SnLuLa₂N [P4/mmm, No. 123] / PET-OMAD-S (machine-learned potential) / compression modulus 72 GPa
RuAl7 [Cmmm] / PET-OMAD-S (machine-learned potential) / compression modulus 109 GPa
Sn₂Ca [Cmcm, No. 63] / DFT-LDA / compression modulus 47 GPa
CoPtHf₄ [P4/mmm, No. 123] / GGA-PBEsol / compression modulus 153 GPa
Ag2B [Immm] / HSE / compression modulus 115 GPa
Y6NiPdAg4 [C2/m] / GGA-PBEsol / compression modulus 82 GPa
SnHg₂GeP₄ [I4̄, No. 82] / HSE / compression modulus 72 GPa
ZnCuAuZr [F4̄3m, No. 216] / PET-OMat-S (machine-learned potential) / compression modulus 126 GPa
Hf2TiTaN [P4/mmm] / GGA-PBEsol / compression modulus 182 GPa
Al2Ga2P2BiSb [Pmm2] / HSE / compression modulus 65 GPa
Co₆Rh₃Pd [Amm2, No. 38] / PET-OMat-S (machine-learned potential) / compression modulus 180 GPa
RhMoZr₂ [Fm3̄m, No. 225] / GGA-PBEsol / compression modulus 176 GPa
In₂SSe₂ [I4₁md, No. 109] / PET-OMat-S (machine-learned potential) / compression modulus 19 GPa
Ga₂AlInS₆ [Cm, No. 8] / GGA-PBEsol / compression modulus 70 GPa
CdCu₂SiS₂Te₂ [C2, No. 5] / DFT-LDA / compression modulus 73 GPa
Zn₄MoHf [F4̄3m, No. 216] / GGA-PBEsol / compression modulus 156 GPa